Simulation summary

adsorbate-free W(110), surface W atom (bonded to 10 W, and to Cl of the adsorbate; level with the adsorbate-free surface's top heavy atom; one of 2 alike) beside reacted AlMe2Cl (split into C2H6Al (on W) and Cl (on W)), coverage 0.88 per nm² by r2SCAN on r2SCAN+rVV10 geometries (remark: other products may be lower) -> ground-state q_Bader(W) 0.09 e, q_Bader(W) with the core hole (hole charge included) -0.46 e